At the r2SCAN level, a neutral missing Ge atom (v_Ge) in tetragonal NdCu2Ge2 [I4/mmm, No. 139] (Ge-rich) shows an E_f of 2.1 eV. According to r2SCAN, a neutral F vacancy in Fr2TlInF6 [Fm-3m] (F-rich) has an E_f of 5.3 eV. According to r2SCAN, the neutral vacancy (v_Au) in face-centered cubic Au (Au-rich) has an E_f of 0.5 eV. As measured, Au (fcc, Fm-3m) has a vacancy formation energy of 1 eV. According to r2SCAN, a neutral missing C atom (v_C) in rhombohedral Al4C3 [R-3m, No. 166] (Wyckoff position 6c at (0, 0, 0.22), C-rich limit) has an E_f of 3.3 eV. According to r2SCAN, a neutral missing Si atom (v_Si) in tetragonal Sc2Fe3Si5 [P4/mnc, No. 128] (8g (0.18, 0.68, 0.25), silicon-rich growth) has an E_f of 1.9 eV. According to r2SCAN, a neutral Nb vacancy in CrB-type NbB [Cmcm] (Nb-rich) has an E_f of 4.9 eV. According to r2SCAN, a neutral Ti vacancy in Ti3VN4 [Pm-3m] (Ti-rich) has an E_f of 3.5 eV. According to r2SCAN, a neutral missing Si atom (v_Si) in kyanite (Al2SiO5) [P-1, No. 2] (Si-rich chemical potentials, position 2i, (x, y, z) = (0.21, 0.7, 0.07)) has an E_f of 14.6 eV. According to r2SCAN, a neutral Mg vacancy in Sr3MgGeN4 [Pnna] (Mg-rich) has an E_f of 5.3 eV. According to r2SCAN, a neutral missing Te atom (v_Te) in tetragonal La2O2Te [I4/mmm, No. 139] (Te-rich) has an E_f of 4.3 eV. According to r2SCAN+rVV10, a neutral missing Ba atom (v_Ba) in orthorhombic Ba2MnTe3 [Pnma, No. 62] (Wyckoff position 4c at (0.25, 0.25, 0.96), Ba-rich limit) has an E_f of 6.1 eV. According to r2SCAN, a neutral Si vacancy in C40 TaSi2 [P6422] (Si-rich) has an E_f of 2.0 eV.